DFT results

r2SCAN with HSE06's shift run on Te-As-S-Ge glass (30 at.% As, 16 at.% S and 11 at.% Ge, balance Te) (remark: a learned potential made the glass; this method failed a lab check: Tauc gap, between like materials) finished: calculated optical band gap (Tauc) = 0.876 eV
r²SCAN run on Ta-Hf-O glass (cation ratio Ta:Hf = 63:37) (remark: a learned potential made the glass) finished: εs = 18.3
r²SCAN run on amorphous In31Hf29Ga21Sn19 oxide (remark: a learned potential made the glass) finished: εs = 15.2
r2SCAN+rVV10 run on Te-Ge-Se glass (34 at.% Ge and 13 at.% Se, balance Te) (remark: a learned potential made the glass) finished: density (d) = 5.242 g cm⁻³, elastic modulus = 23.4 GPa, average coordination number = 2.73, bond length averaged over all bonds = 2.615 Å, formation energy E_f = 0.00815 eV/atom
r²SCAN run on Ti-Ta-O glass (cation ratio Ti:Ta = 51:49) (remark: a learned potential made the glass) finished: εs = 24.5
r2SCAN+rVV10 run on amorphous Ge16Sn10Se74 (remark: a learned potential made the glass) finished: density (d) = 4.384 g cm⁻³, elastic modulus = 14.7 GPa, average coordination number = 2.52, bond length averaged over all bonds = 2.435 Å, formation energy E_f = -0.174 eV/atom
r2SCAN+rVV10 run on Te-Ge glass (12 at.% Ge, balance Te) (remark: a learned potential made the glass) finished: density (d) = 5.619 g cm⁻³, elastic modulus = 19.3 GPa, average coordination number = 2.42, formation energy E_f = 0.101 eV/atom
r²SCAN run on glassy Fe-B-Zr-Ta (20 at.% B, 18 at.% Zr and 7 at.% Ta, balance Fe) (remark: a learned potential made the glass) finished: density (d) = 8.013 g cm⁻³, average coordination number = 11.9, bond length averaged over all bonds = 2.622 Å, formation energy E_f = -0.0483 eV/atom
r²SCAN run on glassy Co-Ta-Zr (14 at.% Ta and 10 at.% Zr, balance Co) (remark: a learned potential made the glass) finished: density (d) = 10.21 g cm⁻³, average coordination number = 12.3, bond length averaged over all bonds = 2.639 Å, formation energy E_f = 0.00835 eV/atom
r2SCAN+rVV10 run on amorphous Ge44Te24Se18S14 (remark: a learned potential made the glass) finished: density (d) = 4.739 g cm⁻³, elastic modulus = 25.6 GPa, average coordination number = 2.86, bond length averaged over all bonds = 2.528 Å, formation energy E_f = -0.0733 eV/atom
r2SCAN+rVV10 run on Si32.2Sr2.6B2.2O48.5N14.5 glass (remark: a learned potential made the glass) finished: density (d) = 2.634 g cm⁻³, elastic modulus = 84.9 GPa, average cation coordination = 4.12, bond length averaged over all bonds = 1.770 Å, formation energy E_f = -2.45 eV/atom
r²SCAN run on (Hf0.55Zr0.36Si0.09)O2 glass (remark: a learned potential made the glass) finished: εs = 19.4